Calculated properties

Hf2Nb3H [I-4m2] by r2SCAN meta-GGA => magnetic moment per atom 0.0 Bohr magnetons per atom